First-principles data

With RPBE//r2SCAN+rVV10, we obtain for the etch step (*Si)2(*SiCl)SiCl + HCl(g) → (*Si)2SiCl2 + *SiHCl (HCl breaking the Si-Si dimer bond; doped with P; P in place of a subsurface Si, two bonds from the site) on Si(100)-(2×1), with one Cl on each dimer atom (1.18 nm² cell) (remark: not checked against measurements; a state is metallic, and so sensitive to the k-mesh) an adsorption energy E_ads before reaction (negative = exothermic) of 0.04 eV. With ωB97M-V//r2SCAN+rVV10, we obtain for the reaction O-H* + ZnEt2 → O-ZnEt* + C2H6 (first ligand exchange) on hydroxylated monoclinic HfO2(-111), with 2.3 terminal OH and 2.3 bridging OH per nm² (1.31 nm² cell) (remark: not checked against measurements) an E_ads before reaction (negative = bound) of -1.60 eV, a reaction energy from separated reactants to separated products of -1.40 eV, an overall reaction energy at the best site found, separated reactants to separated products of -1.81 eV, an E(adsorbed products) − E(separated reactants), before desorption of -1.81 eV and a desorption energy of the volatile product of 0.41 eV. Calculations on the reaction Si2H6(g) → SiH3* + SiH3* (dissociative adsorption; SiH3 goes to the Si atom and SiH3 to the Sn atom) at the two atoms of one dimer (bare Si and bare Sn) on 2×1-reconstructed Si(001), otherwise H-terminated (2.36 nm² supercell) with HSE06-D3(BJ)//r2SCAN+rVV10 with a ωB97M-V cluster correction (remark: not checked against measurements) yield an E_ads before reaction (negative = bound) of -0.63 eV. Calculations on the reaction SiHCl3(g) → SiCl3* + H* (dissociative adsorption; SiCl3 goes to the C atom and H to the Si atom) at an atom of a step's edge and a top atom bonded to it (bare Si and bare C) on otherwise H-terminated 4H-SiC(000-1) with bilayer steps (2.62 nm² supercell) with r2SCAN+rVV10 (remark: not checked against measurements) yield an E_ads before reaction (negative = bound) of -0.50 eV and a reaction energy from separated reactants to product of -3.21 eV. Calculations on the reaction N2H4(g) → N2H3* + H* (dissociative adsorption; N2H3 goes to the Al rest atom and H to the Al adatom) at an adatom and the nearest rest atom (bare Al and bare Al) on AlN (0001) surface, 2×2, Al adatoms, otherwise adsorbate-free (1.00 nm² supercell) with rev-vdW-DF2//r2SCAN+rVV10 (remark: not checked against measurements) yield an E_ads before reaction (negative = bound) of -1.90 eV and a reaction energy from separated reactants to product of -2.41 eV. Calculations on the reaction AsH3(g) → AsH2* + H* (dissociative adsorption) at the two atoms of one dimer (bare Ge and bare Ge) on clean Ge(3 ML)/Si(001)-(2×1) (2.36 nm² supercell) with r2SCAN+rVV10 (remark: not checked against measurements) yield an E_ads before reaction (negative = bound) of -0.84 eV and a reaction energy from separated reactants to product of -1.73 eV. With HSE06-D3(BJ)//r2SCAN+rVV10, we obtain for the reaction O-Zr(NMe2)3* + H → O-Zr(NMe2)2* + HNMe2 (ligand's removal by a hydrogen atom; following O-H* + Zr(NMe2)4 → O-Zr(NMe2)3* + HNMe2; the grafted Zr is bonded to one O and one OH of the surface) on hydroxylated α-cristobalite SiO2(101) with 4.9 single silanols per nm² (1.63 nm² supercell) (remark: not checked against measurements; an electron probably moves on adsorption; the surface has already gained unpaired spins) an E_ads before reaction (negative = bound) of -0.50 eV. With r2SCAN+rVV10, we obtain for the etch step *AsH + HF(g) → F (on 2 Ga) + *AsH-H (HF splitting its H-F bond) on GaAs(100)-(2×2), ending in As dimers with one H each (1.28 nm² supercell) (remark: not checked against measurements) an E_ads before reaction (negative = bound) of -0.32 eV and a reaction energy relative to the separated reactants of -0.25 eV. Calculations on the reaction In(CH3)3(g) → In(CH3)2* + CH3* (dissociative adsorption; In(CH3)2 goes to the N atom and CH3 to the Ga atom) at two bonded surface atoms (bare Ga and bare N) on clean GaN(10-10) (1.32 nm² cell) with RPBE//r2SCAN+rVV10 (remark: not checked against measurements) yield an E_ads before reaction (negative = bound) of -0.26 eV and a reaction energy from separated reactants to product of -1.23 eV. With r2SCAN+rVV10, we obtain for the reaction OH* + EtSH → SEt* + H2O (surface group's replacement) on hydroxylated (111) surface of bixbyite-type In2O3, bearing 3.4 bridging OH groups per square nanometre (1.78 nm² supercell) (remark: not checked against measurements) an E_ads before reaction (negative = bound) of -0.88 eV, a reaction energy from separated reactants to separated products of -0.68 eV, an E(adsorbed products) − E(separated reactants), before desorption of -1.48 eV and a desorption energy of the volatile product of 0.80 eV. With r2SCAN+rVV10, we obtain for the etch step (*N)2(*NH)SiCl + HCl(g) → (*N)2SiCl2···*NH2 (HCl adding across the Si-N back bond (to *NH)) on β-Si3N4(0001) with 6.0 Cl and 6.0 NH per nm² (1.50 nm² cell) (remark: not checked against measurements) an adsorption energy E_ads before reaction (negative = exothermic) of -0.17 eV and a product energy relative to the separated reactants of 1.76 eV. With rev-vdW-DF2//r2SCAN+rVV10, we obtain for the etch step HF(g) → F (on 1 Mo) + H (on 2 Mo) (HF splitting its H-F bond, starting over Mo and S) on monolayer MoS2, with one top S in 16 missing (1.40 nm² cell) (remark: not checked against measurements) an adsorption energy E_ads before reaction (negative = exothermic) of -0.20 eV and a product energy relative to the separated reactants of -0.08 eV. With rev-vdW-DF2//r2SCAN+rVV10, we obtain for the reaction O-H* + SnMe4 → O-SnMe3* + CH4 (first ligand exchange) on a-InGaZnO4 surface with an areal OH density of 6.9 × 10¹⁴ cm⁻² (cell area 1.16 nm²) (remark: not checked against measurements; one patch of a glass that a learned potential made) an adsorption energy E_ads of the reactant (negative = exothermic) of -0.59 eV, a reaction energy from separated reactants to separated products of -1.25 eV, an energy of reaction with all products still adsorbed, relative to the isolated reactants of -1.24 eV and an energy of desorption of the volatile reaction product of -0.01 eV. Calculations on the etch step CH3Cl(g) → CH3 (on 3 Mo) + Cl (on 3 Mo) (CH3Cl breaking its C-Cl bond) on Mo(110) at zero adsorbate coverage (1.12 nm² supercell) with rev-vdW-DF2//r2SCAN+rVV10 (remark: not checked against measurements; its electronic state is in doubt) yield an E_ads before reaction (negative = bound) of -0.71 eV. Calculations on the etch step SF6(g) → 3 F (each on 2 Ag) + SF3 (near the surface, with no covalent bond to it), where the SF3 is held as a cation (SF6 breaking its S-F bond) on Ag(111) at zero adsorbate coverage (1.15 nm² supercell) with r2SCAN+rVV10 (remark: not checked against measurements) yield an E_ads before reaction (negative = bound) of -0.27 eV and a reaction energy relative to the separated reactants of -1.74 eV. Calculations on the reaction Ge-H* + Sn(NMe2)4 → Ge-Sn(NMe2)3* + HNMe2 (ligand exchange on a hydrogen-ended surface) on H-terminated Ge(100)-(2×1) with one H per dimer atom (1.28 nm² supercell) with rev-vdW-DF2//r2SCAN+rVV10 (remark: not checked against measurements) yield an E_ads before reaction (negative = bound) of -0.61 eV, a reaction energy from separated reactants to separated products of -1.36 eV, an E(adsorbed products) − E(separated reactants), before desorption of -1.56 eV and a desorption energy of the volatile product of 0.21 eV. Calculations on the etch step CH2F2(g) → CH2F (on 1 O) + F (on 1 Zr) (CH2F2 breaking its C-F bond) on clean (-111) face of ZrO2 in the monoclinic phase (cell area 1.33 nm²) with HSE06-D3(BJ)//r2SCAN+rVV10 (remark: not checked against measurements) yield an adsorption energy E_ads before reaction (negative = exothermic) of -0.69 eV and a product energy relative to the separated reactants of -2.11 eV. Calculations on the ligand transfer O* + BF3 → O-BF2* + F*, which hands F to a top Al atom (originally bonded to 3 O) on bare amorphous Al2O3 (1.11 nm² cell) with rev-vdW-DF2//r2SCAN+rVV10 (remark: not checked against measurements; one patch of a glass that a learned potential made) yield an E_ads before reaction (negative = bound) of -1.56 eV and a reaction energy relative to the separated reactants of -2.19 eV. With RPBE//r2SCAN+rVV10, we obtain for the etch step Cl2(g) → Cl (held as an anion, near the surface but with no covalent bond to it) + Cl (on 1 S) (Cl2 breaking its Cl-Cl bond) on monolayer WS2 (1.39 nm² supercell) (remark: not checked against measurements) an E_ads before reaction (negative = bound) of 0.05 eV and a reaction energy relative to the separated reactants of 1.80 eV. With RPBE//r2SCAN+rVV10, we obtain for the etch step CF4(g) → CF3 (on 1 Ir and 1 O) + F (on 1 Ir) (CF4 breaking its C-F bond) on bare IrO2(110) (1.20 nm² cell) (remark: not checked against measurements) an E_ads before reaction (negative = bound) of 0.33 eV. With ωB97M-V//r2SCAN+rVV10, we obtain for the etch step HBr(g) → Br (on 2 La) + H (on 1 O) (HBr splitting its H-Br bond, starting over La and O) on bare (0001) surface of hexagonal La2O3 (1.20 nm² supercell) (remark: not checked against measurements) an E_ads before reaction (negative = bound) of -0.30 eV and a reaction energy relative to the separated reactants of -2.13 eV. With rev-vdW-DF2//r2SCAN+rVV10, we obtain for the ligand transfer O* + MoF6 → O-MoF5* + F*, which hands F to a top Mo atom (originally bonded to 6 O) on bare α-MoO3(010) (1.29 nm² cell) (remark: not checked against measurements; the slab may be too thin) an E_ads before reaction (negative = bound) of -0.23 eV and a reaction energy relative to the separated reactants of 0.48 eV. With r2SCAN+rVV10, we obtain for the reaction Si2H6(g) → Si2H5* + H* (dissociative adsorption) at the two atoms of one dimer (bare Si and bare Si) on uncovered Si0.75Ge0.25(001) growth surface with 2×1 surface symmetry (2.41 nm² supercell) (remark: not checked against measurements; one random arrangement of the alloy) an E_ads before reaction (negative = bound) of -0.62 eV and a reaction energy from separated reactants to product of -2.48 eV. Calculations on the reaction SiH3CH3(g) → SiH2CH3* + H* (dissociative adsorption) at the two atoms of one dimer (bare Si and bare Si) on clean Si(001)-2×1, with one As atom in the nearest like top site that isn't bonded to the site (2.36 nm² cell) with HSE06-D3(BJ)//r2SCAN+rVV10 (remark: not checked against measurements) yield an E_ads before reaction (negative = bound) of -0.64 eV and a reaction energy from separated reactants to product of -2.47 eV. With ωB97M-V//r2SCAN+rVV10, we obtain for the reaction O-TiCl3* + H2O → O-TiCl2(OH)* + HCl (co-reactant's ligand exchange; following O-H* + TiCl4 → O-TiCl3* + HCl; the grafted Ti is bonded to one O and one OH of the surface) on anatase TiO2(001) with a terminal hydroxyl coverage of 4.7 OH/nm² (1.28 nm² supercell) (remark: not checked against measurements) an E_ads before reaction (negative = bound) of -0.99 eV.